ZrGeO4 (Cmmm) was studied in DFT-LDA, where its m_e* equals 0.38 mₑ.
monoclinic Sn2ZrHfS8 (C2/m, monoclinic) (+0.5% uniaxial strain along [010]) was studied in GGA-PBEsol (remark: doubtful: the gap is so narrow that the bands may be inverted), where its m_e* equals 0.16 mₑ.
orthorhombic AlInAsP (Pmm2, orthorhombic) (-2% biaxial strain in the (001) plane) was studied in GGA-PBEsol, where its m_e* equals 0.30 mₑ.
trigonal Ga3InY2N6 (P31m, trigonal) was studied in r2SCAN+rVV10, where its m_e* equals 0.18 mₑ.
monoclinic Ga3InSe4 (Cm, monoclinic) (+1.6% biaxial strain in the (100) plane, other dimensions held) was studied in r2SCAN+D3(BJ), where its m_e* equals 0.13 mₑ.
Within RPBE, cubic ZrBaO3 (+3% biaxial strain in the (001) plane) is found to have a m_e* of 0.56 mₑ.
Within GGA-PBE, orthorhombic TiHfSr2O6 (Amm2, orthorhombic) (-2.4% biaxial strain in the (001) plane, other dimensions held) (remark: doubtful) is found to have a m_e* of 1.48 mₑ.
Within r²SCAN, orthorhombic CaCO3 (Pnma, orthorhombic) (+2.4% biaxial strain in the (001) plane, other dimensions held) is found to have a m_e* of 1.35 mₑ.
Within r2SCAN+rVV10, a sheet of Bi5SbTe9 is found to have a m_e* of 0.11 mₑ.
Within r2SCAN+rVV10, Ca2ScVO6 (I4/m) (-2% biaxial strain in the (001) plane) (remark: doubtful) is found to have a m_e* of 1.09 mₑ.
Within r2SCAN+rVV10, monoclinic SnSi5 (P21/m, monoclinic) (+2% biaxial strain in the (001) plane) is found to have a m_e* of 0.32 mₑ.
Within LAK, cubic GeC7 (P-43m, cubic) is found to have a m_e* of 0.42 mₑ.
double perovskite InAgCs2F6 (+3% uniaxial strain along [001], other dimensions held) was studied in GGA-PBE, where its m_e* equals 0.44 mₑ.
Al2PAs (P3m1) was studied in GLLB-SC (remark: doubtful: the result may have an error that comes from the set-up or the analysis), where its m_e* equals 0.40 mₑ.
Within PBE+SOC, a 2D sheet of SbNbC2 (-1.2% uniaxial strain in its plane, at right angles to a shortest lattice vector) is found to have a m_e* of 0.25 mₑ.
tetragonal TiZrPb2O6 (P4mm, tetragonal) (+2.4% biaxial strain in the (001) plane) was studied in GGA-PBEsol (remark: doubtful), where its m_e* equals 0.86 mₑ.